DFT results

## SrScAlTiO₆ (space group R3, #146)
r²SCAN results
mass density: 4.65 g/cm³
formation energy with respect to competing phases: 98 meV atom⁻¹
E_coh: 6.53 eV per atom

## Sc4Mn (space group C2/m), double counting: fixed, bands: r2scan, kelvin: 600
r²SCAN+DMFT at 600 K with a fixed double counting, paramagnetic results
energy gap from paramagnetic DMFT: 0.0 eV
maximum DMFT instantaneous local moment √⟨m_z²⟩: 2.55 μB

## KAl3Si (space group I4mm), (103) surface
r²SCAN results
surface energy: 0.68 J/m2

## Ca₃LaGaSb₄ (space group Pmn2₁, #31)
r²SCAN results
mass density: 4.80 g/cm³
formation energy with respect to competing phases: 31 meV atom⁻¹
E_coh: 3.66 eV per atom
electronic DOS g(EF): 0.06 per eV per atom

## TiPt₅Ge (space group P4/mmm, #123)
r²SCAN results
computed bandgap: 0.00 eV

## pyrite cobalt disulfide(100)
r²SCAN+rVV10 results
vacuum work function: 4.75 eV

## WTcSi (space group Pnma)
r²SCAN results
magnetization M: 0.00 μB per atom

## Fe2OsAl (space group P4/nmm)
r²SCAN with spin-orbit coupling in second variation results
orbital magnetic moment of the most magnetic atom (r2SCAN): 0.078 μB

## KZn2O2F (space group Cmc21)
r²SCAN results
computed bandgap: 1.95 eV

## Sc₃Se₅ (space group C2/m, #12)
r²SCAN+rVV10 results
formation enthalpy: -1.74 eV per atom

## AgCuSb₂Te₂S₂ (space group Pm, #6)
vdW-DF3-opt2 results
mean atomic volume: 25.0 Å3/atom

## Ti₂MnIn (space group P4/mmm, #123)
r²SCAN results
mean atomic volume: 16.8 Å3/atom